According to Boltzmann equation in r²SCAN, Mg4B6O13 in I-43m (temperature: 300) has a mean relative spectral width of the phonon modes at 300 K from Boltzmann transport theory at the r²SCAN level of 0.72 %. At the Boltzmann equation in r²SCAN+rVV10 level, BaAg2Se2 in Pnma (temperature: 300) shows a mean relative spectral width of the phonon modes at 300 K from Boltzmann transport theory at the r²SCAN level of 10.41 %.